Computed values

According to r²SCAN, LiEu2AlSi2 [No. 72] has a net moment of 2.34 μB/atom.